1. AgCuAl4 (P4/mmm): DFT (PBE) density of states N(E) averaged over approximately EF ± 0.2 eV 0.312 states/eV per atom
2. N6 Nb2 Ti3 V1 (Amm2), biaxial ε∥ = +1.5%, (001) plane: DFT (PBE) density of states N(E) averaged over approximately EF ± 0.4 eV 0.484 states/eV per atom, ΔE vs. the undeformed cell 8.320 meV per atom, average of the two in-plane principal stresses (tension taken as positive) 8.927 GPa
3. O8 Si3 Ti1 (R-3m), R3m ordered phase, 12% dissimilar pairs: DFT (PBEsol) calculated band gap 3.2 eV
4. Ge3Si3N8 (Pm): DFT (PBE) V/N 12 Å³/atom
5. Ge3Si3C2 (P3m1): TPSS (remark: doubtful: it includes the strain energy of another functional's geometry) formation enthalpy 0.9 eV per atom
6. MnFe3PdNi3 (P4mm): PET-OMat-S (machine-learned potential) Hill shear modulus 73.29 GPa, Hill Young's modulus EH 193.4 GPa, elastic tensor component C11 288.4 GPa, elastic tensor component C12 65.90 GPa, elastic tensor component C13 160.4 GPa, elastic tensor component C33 284.6 GPa
7. Al4Se3S (P3m1): DFT (r2SCAN) calculated smallest valence-to-conduction band gap at the same k-point 2.722 eV
8. lithiophilite (LiMnPO4): DFT (PBE) formation enthalpy -2.1 eV per atom
9. ordered Ga0.75Al0.25P0.25As0.75 (Cm): DFT (PBE) formation enthalpy -0.4 eV per atom
10. As2 Ga1 In2 Sb1 (Cm): PET-OMat-S (machine-learned potential) formation enthalpy -0.2 eV per atom
11. N1 Ni3 Ru1 (C2/m): r2SCAN+rVV10 calculated band gap 0.0 eV
12. Pt2 S6 Ta1 (C2/m): r2SCAN+D3(BJ) ⟨dNN⟩ (S site, 3-fold coordination) 2.422 angstrom
13. ordered Si1.25Ge1.75N4 (P1): DFT (PBE) electron band mass 0.35 m_0
14. ordered In0.5Ga0.5S, two-dimensional crystal, -1% in-plane biaxial strain: DFT (PBE) ΔE vs. the undeformed cell 2.028 meV per atom, average in-plane stress σ2D (+ tensile, − compressive) -0.892 N/m
15. H1 P1 Zn2 (P-6m2), pressurized to 4 GPa: DFT (PBEsol) V/N 15 Å³/atom
16. ZnSiTe3, sheet: MACE-MPA-0 (machine-learned potential) (remark: without LO-TO splitting) maximum zone-center phonon frequency (no LO-TO splitting) 260 cm^-1